Computed values

Task: estimate the PBEsol+SOC result for CrIr7 in Fm-3m.
Answer: net magnetization 0.17 μ_B/atom

Q: What does PBEsol give for Sr2Zn2SiGe in P-6m2?
A: The ΔE_f is -0.50 eV per atom.

Q: What does PBEsol give for N₄Nb₂TaV in Pmm2 (pressure: 3 GPa) (remark: without LO-TO splitting)?
A: The highest optical phonon frequency at Γ is 670 1/cm.

Task: estimate the HSE06 result for Mo₂O₈W in C2/m.
Answer: electronic density of states near the Fermi level (within about 0.4 eV) 0.195 states/eV per atom